BN (space group P63/mmc), layered hexagonal structure, in shear on (0001) along [1-100], other stresses relaxed by r2SCAN+rVV10 → shortest B–N bond length at peak stress among bonds present in the unstrained crystal 1.44 angstrom, d_max(B–N) at peak stress over pairs that are neighbors at zero strain 1.44 angstrom